First-principles data

Compound & System & Theory & Remark & Gibbs energy change under standard-state conditions at 25 °C [kJ mol⁻¹] \\
\hline
aqueous conversion of [Co(C2H2N3)(C2H3N3)(H2O)4]⁺ (octahedral, quartet, ligand bound by 2 ring N, protonated at ring N) to [Co(C2H3N3)2(OH)(H2O)]⁺ (tetrahedral, quartet, ligand bound by 2 ring N, protonated at ring N ×2) & balanced by liquid water; ligand, in any protonation state: 1,2,4-triazole & PBE0-D3(BJ)/SMD//B3LYP-D4 with no outer waters & not checked against measurements & 11.0 \\
aqueous conversion of [La(C6H5O2)(H2O)8]²⁺ (tricapped trigonal prismatic, singlet, ligand bound by 1 phenolic O, protonated at phenolic O) to [La(C6H5O2)(H2O)6]²⁺ (dodecahedral, singlet, ligand bound by 1 phenolic O and 1 phenolic OH, protonated at coordinated phenolic O) & balanced by liquid water; ligand, in any protonation state: catecholate & LC-ωPBE-D3(BJ)/SMD//B3LYP-D4 with no outer waters & not checked against measurements & -29.8 \\